According to DFT-PBE, Ba2Sr2MoRuO8 (space group Amm2) (+2% biaxial strain in the (001) plane) (remark: doubtful) has a mh* (harmonic average over directions) of 2.122 m₀.
At the revPBE level, L12 Ag₃Mg shows a computed VBM–CBM gap of 0.00 eV.
According to DFT-PBE, Pb₄Zn₂SeTe₅ (space group Pm, #6) (-0.5% uniaxial strain along [100]) (remark: doubtful) has a mh* (harmonic average over directions) of 0.490 m₀.
According to r2SCAN+rVV10, YScInN3 (space group Imm2) has a volume of 12.9 Å³/atom.
At the rev-vdW-DF2 level, Bi2Te3-type In₂Te₃ (space group R3̄m, #166) shows a computed VBM–CBM gap of 0.00 eV. Experimentally, In2Te3 (sphalerite, high-temperature, F-43m) has a band gap of 1.0 eV (298 K, approximate).
At the PBE+D3(BJ) level, ZrReS₃Te (space group P3m1, #156) shows a volume of 20.8 Å³/atom.
According to EAM (force field), Pt2AgCu5 (space group Cmmm) has a lowest Γ-point phonon frequency excluding acoustic modes (imaginary reported as negative) of 49.11 cm⁻¹.
At the PET-MAD-S 1.6 (machine-learned potential) level, silver sulfide (AgS) (space group F4̄3m, #216) (remark: without LO-TO splitting) shows a highest Γ-point phonon frequency of 217 cm⁻¹.
At the SevenNet-l3i5 (machine-learned potential) level, scandium bismuth gallium oxide (ScBi₂GaO₆) (space group R3, #146) (remark: without LO-TO splitting) shows a highest Γ-point phonon frequency of 637 cm⁻¹.
According to SevenNet-0 (machine-learned potential), lithium sodium arsenide (Li₂NaAs) (space group Fm3̄m, #225) (remark: without LO-TO splitting) has a highest Γ-point phonon frequency of 294 cm⁻¹.
According to PBE+D3(BJ), ordered WSe₁.₇₅Te₀.₂₅ (space group Cm, #8) (+1.6% uniaxial strain along [010]) has a lattice parameter a of 26.47 Å, a unit cell dimension b of 3.361 Å, a c of 5.706 Å, a density of 9.485 g/cm³, an average distance from each atom to its closest neighbor of 2.548 Å and a d_min(W–first shell) of 2.528 Å.
At the revPBE level, a 2D sheet of molybdenum rhenium selenide (MoReSe₄) (+3% biaxial strain in its plane) shows an electronic DOS in a window of about ±0.2 eV centered on the Fermi energy of 0.558 states/eV per atom.
At the PBE0@PBE level, SnGe₃S₂Se₂ (space group Pm, #6) (+1.6% biaxial strain in the (001) plane) shows a computed Eg^dir of 2.127 eV.
At the DFT (LDA) level, scandium yttrium titanium oxide (ScYTi₂O₆) (space group R32, #155) (at 4.5 GPa) shows a computed VBM–CBM gap of 0.00 eV.
At the SCAN level, barium iron nickel oxide (Ba₂FeNiO₆) (space group P4/mmm, #123) shows an electronic DOS in a window of about ±0.2 eV centered on the Fermi energy of 0.559 states/eV per atom, a DOS spin polarization near EF of -40.54 % and a highest spin moment of any atom of 3.175 μB.
According to PET-MAD-S 1.6 (machine-learned potential), lutetium boride (LuB₆) (space group Pm3̄m, #221) has a G_Hill of 63.06 GPa, an aggregate Young's modulus Y (VRH) of 168.3 GPa, an elastic stiffness constant C11 of 433.5 GPa, an elastic stiffness constant C12 of 37.02 GPa, an elastic stiffness constant C44 of 21.75 GPa and a Voigt-Reuss-Hill Poisson ratio ν_VRH of 0.334.